Computed values

DFT (LDA) run on Ag3CsBr6 [P1, no. 1] finished: computed widest gap near the Fermi level = 1.577 eV, computed gap between filled and empty levels = 0.000 eV
DFT (LDA) run on CoYF5 [C2/c, no. 15] (remark: doubtful) finished: computed widest gap near the Fermi level = 0.819 eV
DFT-r2SCAN run on KPO2H2 [C2/c] finished: computed widest gap near the Fermi level = 5.706 eV, computed gap between filled and empty levels = 5.706 eV
r²SCAN+D3(BJ)-ATM run on Ba6SSe5 [C2/m, no. 12], Se-site P (site 2 of 3), 1/15 substitution finished: computed widest gap near the Fermi level = 1.201 eV, computed gap between filled and empty levels = 0.573 eV
DFT-HSE06 run on GaAl2As3 [Pm], neutral Al-on-As antisite (site 6 of 6), 24-atom cell (remark: doubtful: the moment doesn't fit the electron count, so bands are partly filled on this k-mesh) finished: computed widest gap near the Fermi level = 0.472 eV, computed gap between filled and empty levels = 0.000 eV, net spin moment of the cell = 0.500 μB, largest spin moment on one atom = 0.060 μB
DFT-HSE06 run on PtBa6S5 [C2/m, no. 12] finished: computed widest gap near the Fermi level = 3.293 eV, computed gap between filled and empty levels = 3.293 eV
DFT-HSE06 run on AgAuAl2O4 [P-6m2], neutral Au vacancy, 32-atom cell finished: computed widest gap near the Fermi level = 1.847 eV, computed gap between filled and empty levels = 0.000 eV
r²SCAN+D4 run on RbCs2OCl [Cmcm, no. 63], O-site P, 1/6 substitution finished: computed widest gap near the Fermi level = 0.762 eV, computed gap between filled and empty levels = 0.762 eV